Calculated properties

Formula	Case	Method	Remark	Result
hexagonal wurtzite ZnO	(0001) film at -2% biaxial strain, single domain	r2SCAN	not checked against measurements; may be wrong, to judge by measurements	out-of-plane d33,f of a substrate-clamped film 3.96 pm/V
single gas-phase pair of neutral Cl atoms	lowest electronic state found, classical scattering by the repulsive part of the potential, by centre-of-mass energy	scalar-relativistic PBE0	not checked against measurements	diffusion cross section at 100 eV 3.29 Å²; diffusion cross section at 300 eV 1.92 Å²; diffusion cross section at 1000 eV 0.828 Å²; diffusion cross section at 3000 eV 0.356 Å²
beta-Si3N4	vacant Si site, charge -3, spin 1/2, about Cs symmetry, nucleus: N with 3 Si at 1.73 Å, 2.81 Å from the atom with the most spin	r²SCAN on HSE06 geometries	in a test radical the isotropic part was over 25% off the all-electron value	¹⁴N isotropic hyperfine coupling constant 1.35 MHz; axial part b of the ¹⁴N hyperfine interaction (A∥ = a_iso + 2b) 0.93 MHz
amorphous Al2O3 on amorphous InGaZn4O7	O atom (bonded to 1 Si at 1.65 Å and 2 Zn at 2.05 to 2.09 Å; bonded to the added Si; 1.5 Å into the amorphous InGaZn4O7 from the interface) at Si on Zn's site with added H (charge +3; 2.3 Å into the amorphous InGaZn4O7 from the interface) in a stack	HSE06	one small model of the interface; includes a wider rearrangement of the stack	q_IAO(O) in the ground state -1.09 e